{"compound": "adsorbed atomic Cl on an unpassivated amorphous Al2O3 surface", "system": "0.90 adsorbates per nm²", "method": "r²SCAN+rVV10", "remark": "not checked against measurements; one small patch, and a learned potential made the glass", "energy of adsorption, negative when adsorption is favorable [eV]": -1.81, "adsorption energy relative to ½ Cl2 [eV]": -0.50}
{"compound": "vapor-phase ligand metathesis of SnCl4 with Al(C2H5)3 giving Sn(C2H5)Cl3 and Al(C2H5)2Cl", "method": "ωB97M-V//ωB97X-D3(BJ)", "κ_Eck at 100 °C for the highest-lying TS": 1, "κ_Eck at 200 °C for the highest-lying TS": 1, "κ_Eck at 300 °C for the highest-lying TS": 1, "κ_Eck at 400 °C for the highest-lying TS": 1}
{"compound": "4-layer stack of BN in Ab Bc Cb Bc stacking", "system": "stacking written from the bottom layer up, anion sites capitalized", "method": "r²SCAN+rVV10", "remark": "not checked against measurements", "avg. ESP at layer 2 atoms minus avg. ESP at layer 1 atoms (bottom-up numbering) [mV]": 142.1, "interlayer electron transfer from layer 1 up to layer 2 [×10¹² cm⁻²]": -3.29, "avg. ESP at layer 3 atoms minus avg. ESP at layer 2 atoms (bottom-up numbering) [mV]": 3.5, "interlayer electron transfer from layer 2 up to layer 3 [×10¹² cm⁻²]": 0.00, "avg. ESP at layer 4 atoms minus avg. ESP at layer 3 atoms (bottom-up numbering) [mV]": -25.8, "interlayer electron transfer from layer 3 up to layer 4 [×10¹² cm⁻²]": 0.17}
{"compound": "elementary step Al(Me-amd)Cl2* → AlCl2* + Me-amd* on the Al/Co-terminated CoAl (110) facet", "system": "Me-amd: N,N'-dimethylacetamidinate", "method": "rev-vdW-DF2", "length of the breaking Al-N bond in the transition state [angstrom]": 2.71, "magnitude of the imaginary frequency at the transition state in the rigid-slab approximation [cm-1]": 84, "net QTAIM charge on the adsorbate in the transition state [e]": -0.28, "ZPE correction to the forward barrier [eV]": 0.01}
{"compound": "gas-phase dissociative electron attachment e⁻ + tBuCHO → (CH3)2CCHO + CH3⁻", "system": "parent molecule: 2,2-dimethylpropanal", "method": "ωB97M-V//ωB97X-D3(BJ)", "remark": "not checked against measurements", "thermochemical threshold at 0 K [eV]": 3.08}
{"compound": "H/Si(001)-(2×1), H-covered everywhere but the reaction site", "system": "reaction C2H2(g) → C2H2* (addition to dangling bonds; one C atom bonds to each site) at the two atoms of one dimer (bare Si and bare Si), slab model with a 2.36 nm² lateral cell", "method": "HSE06-D3(BJ)//r²SCAN+rVV10", "remark": "not checked against measurements", "pre-reaction adsorption energy, negative when bound [eV]": -0.54, "product energy referenced to the separated reactants [eV]": -3.20}
{"compound": "aqueous half-reaction [Mn(H2O)6]³⁺ + e⁻ ⇌ [Mn(H2O)6]²⁺", "method": "LC-ωPBE-D3(BJ)/SMD//B3LYP-D4 with no outer waters and a literature proton hydration energy", "remark": "the same calculation in ωB97M-V/SMD missed its lab check; the method's mean absolute error on like measurements is 0.44 V", "standard reduction potential vs. SHE [V]": 2.44}
{"compound": "Cu lattice-matched in-plane to an Ir(100) substrate", "method": "RPBE", "remark": "the same calculation in r2SCAN+rVV10 missed its lab check on wetting", "energy per atom to add ML 1, referenced to strain-free bulk metal (negative if wetting) [eV]": -0.52, "ΔEf (ML 2) per atom vs. unstrained bulk metal [eV]": 0.04, "ΔEf (ML 3) per atom vs. unstrained bulk metal [eV]": -0.01, "surface energy change Δγ at 1 ML, with the film metal referenced to its bulk [J/m^2]": -1.10, "cohesive energy per atom of the first monolayer on the substrate, including film–substrate bonding, vs. free atoms (positive = bound) [eV]": 3.56, "subsurface burial energy of the first monolayer, per atom (negative if burial is favored) [eV]": 1.07}
{"compound": "180° ferroelectric domain wall lying in the (10-10) plane of wurtzite ZnO", "system": "zigzag polarity-inversion boundary (IDB*), -3% strain along both axes perpendicular to the polar axis", "method": "LDA on r²SCAN+rVV10 geometries", "remark": "not checked against measurements", "wall energy [mJ/m²]": 228.5, "Peierls barrier of the domain wall per unit area [mJ/m²]": 387.8}
{"compound": "reaction 4/3 RuOF4(g) + 4/3 SiH4(g) → Ru(s) + 1/3 RuO4(g) + 4/3 SiF4(g) + 8/3 H2(g)", "method": "RPBE//rev-vdW-DF2", "remark": "this method missed its lab check, putting depositions too far uphill", "ZPE-uncorrected reaction energy (electronic energies only) [eV]": -10.30, "free energy change of the reaction at 200 °C, 1 bar of each gas [eV]": -11.06, "free energy change of the reaction at 300 °C, 1 bar of each gas [eV]": -11.20, "free energy change of the reaction at 400 °C, 1 bar of each gas [eV]": -11.35}
{"compound": "rutile MgF2", "space_group": "P42/mnm", "system": "interstitial P", "method": "HSE06", "nearest-neighbour P–Mg distance, charge state -3 [angstrom]": 2.36}
{"compound": "gaseous mmp", "system": "name: 1-methoxy-2-methyl-2-propoxyl radical", "method": "binary-encounter-Bethe (BEB) theory on Hartree-Fock orbitals with an ωB97M-V threshold", "maximum total electron ionization cross section σ_max [Å²]": 15.3}
{"compound": "NiSi2", "system": "open [11-2] step on the (111) surface, fluorite structure, unreconstructed, Si-Ni-Si trilayer-terminated terraces, stoichiometric single-layer step, vicinal (132) surface, terrace width 7.6 Å, most stable edge termination in PBEsol at mid-range chemical potentials, lowest-coordinated atom 5-fold Si, for the 5-fold coordinated Si atom (cutoff 2.80 Å)", "method": "PBEsol", "outward displacement from the bulk position normal to the vicinal surface [angstrom]": -0.10, "average relative bond-length change Δd/d_bulk [%]": -2.5}
{"compound": "amorphous In-Ga-Zn oxide (In:Ga:Zn = 1:3:6)", "system": "O atom (bonded to 1 Ga and 2 Zn; 3.16 Å from the defect) at an O vacancy (charge 0; the missing O was bonded to 1 In, 2 Ga and 1 Zn; nearest metals Ga at 1.7 Å, Ga at 1.7 Å, Zn at 1.8 Å, In at 2.7 Å and Ga at 3.2 Å)", "method": "r2SCAN", "remark": "not checked against measurements; a learned potential made the glass; with the core hole its sign may differ", "initial-state contribution to the O 1s binding energy shift from the average over O atoms in the defect-free film [eV]": -0.10, "defect-induced initial-state shift in the O 1s binding energy of the same atom [eV]": 0.11}
{"compound": "the gas-phase protolysis TiCl4 + CH3CH(CH3)OH → Ti(CH3CH(CH3)O)Cl3 + HCl", "method": "r²SCAN-D4//ωB97X-D3(BJ)", "remark": "the same calculation in ωB97M-V missed its lab check on activation energies", "enthalpy of the singlet transition state relative to the separated reactants at 298 K [kJ/mol]": -0.6}
{"compound": "gas-phase reaction of Pt(CH3)2 with SiH2Cl2 giving the oxidative-addition product PtH(SiHCl2)(CH3)2", "method": "CCSD(T)//ωB97X-D3(BJ)", "remark": "the same calculation in ωB97M-V missed its lab check on transition metals' reaction enthalpies; a species has a lower, rearranged form; the bond is only partly broken in the product", "enthalpy change of the reaction at 298 K [kJ/mol]": -108.5}
{"compound": "the gas-phase ligand exchange Rh(MeCp)(chd) + AlH3 → RhH(chd) + AlH2(MeCp)", "system": "chd: 1,3-cyclohexadiene", "method": "ωB97M-V//ωB97X-D3(BJ)", "remark": "not checked against measurements; one step's saddle wasn't found in DFT", "relative enthalpy ΔH of the singlet TS in step 1 of 2 at 298 K (separated reactants as zero) [kJ/mol]": 10.6}
{"compound": "BPSG dielectric containing three boron and two phosphorus atoms per 14 silicon atoms (represented by Si28B6P4O75)", "system": "reaction B-O + HCl → B-Cl + H-O of one molecule with one B-O bond, at one 1.37 Å bond picked for a low transition state, with the attacked B bonded to 3 O, and the leaving O to 1 B and 1 Si at an angle of 127° to the bond, before the molecule comes", "method": "r²SCAN+rVV10", "remark": "the glass is a bond-switching model", "Bader charge on B at the site of attack [e]": 2.43, "q_Bader(leaving O) [e]": -1.62}
{"compound": "TiF4 adsorbed on bare W(110)", "system": "coverage 0.88 per nm², intact", "method": "vdW-DF2", "remark": "the same calculation in r2SCAN+rVV10 missed its lab check", "energy of adsorption, negative when adsorption is favorable [eV]": -1.50}
{"compound": "pair of neutral Cd and Au atoms in vacuum", "system": "lowest state found, referenced to the free atoms", "method": "scalar-relativistic Hartree-Fock", "remark": "not checked against measurements", "V(r = 0.4 Å) [eV]": 8363.3, "V(r = 0.45 Å) [eV]": 5824.0, "V(r = 0.5 Å) [eV]": 4187.0, "V(r = 0.6 Å) [eV]": 2324.1, "V(r = 0.7 Å) [eV]": 1340.7, "V(r = 0.8 Å) [eV]": 792.5}
{"compound": "fcc Cu Σ9 (221)[1-10] symmetrical tilt grain boundary with Ti impurity", "system": "0.77 nm² per solute atom", "method": "r2SCAN", "remark": "not checked against measurements", "energy change on moving the solute from a substitutional site in bulk Cu to its most stable site on either fracture surface [eV]": -0.27}
{"compound": "clean TiN(100)", "system": "bis(ethylcyclopentadienyl)ruthenium adsorbed on a full inhibitor layer of N,N-dimethylaniline (bound by PhNMe2 → C8H10N* + ½ H2; 2.2 per nm²), 1.78 nm² of surface per supercell", "method": "transition-state theory on rev-vdW-DF2//r²SCAN+rVV10", "remark": "not checked against measurements; its electronic state is in doubt; with estimated vibrations", "activation energy for molecular desorption from the Arrhenius equation at 250 °C [eV]": 0.58, "log10 k_des (k_des in s⁻¹) for desorption of the intact molecule at 150 °C": 11.4, "log10 k_des (k_des in s⁻¹) for desorption of the intact molecule at 250 °C": 12.7}
{"compound": "perovskite CaTiO3 with 2 Ga for Ti and 1 O vacancy in 8 formula units", "system": "lowest arrangement found, stress-free, space group Pm, pseudocubic axes a ≤ b ≤ c, single domain at 0 K and fixed strain", "method": "r²SCAN+rVV10 with PBEsol's Born charges and ε∞", "remark": "this method missed its lab check; the cell is polar, so this may be a frozen ferroelectric's response; r2SCAN+rVV10 overestimates undoped CaTiO3's permittivity", "large-signal permittivity along c over ±1 MV/cm": 128, "polarization change ΔP along c under an applied field of 1 MV/cm [μC/cm²]": 11.24, "energy-storage density W at E = 1 MV/cm (E ∥ c) [J/cm³]": 4.65}
{"compound": "gas-phase reaction AlCl2(OEt) → AlHCl2 + MeCHO", "method": "r²SCAN-D4//PBE0-D3(BJ)", "remark": "not checked against measurements; the saddle lies below the separated products", "ΔH‡_298K for a single step [kJ/mol]": 130.4}